Calculated properties

1. hexagonal GaN, F_N–Mn_Ga pair, charge +2, spin 2, about Cs symmetry, nucleus: Ga with 4 N at 1.94 to 1.97 Å, 3.3 Å from the atom with the most spin: r²SCAN on HSE06 geometries (remark: the isotropic part lacks core polarization; in a test radical the isotropic part was over 25% off the all-electron value) Fermi contact term for ⁶⁹Ga 20.3 MHz, Ga-69 dipolar hyperfine constant A_dip (A∥ = A_iso + 2A_dip) 1.15 MHz